Calculated properties

1. BaSnRuO6 (space group P-31c): r2SCAN meta-GGA magnitude of the O quadrupole coupling constant 4.53 MHz, max. NQR freq. (O) 1.31 MHz
2. ZrTi3Co2 (space group Cmcm): r2SCAN meta-GGA magnitude of the Co quadrupole coupling constant 37.5 MHz, max. NQR freq. (Co) 7.86 MHz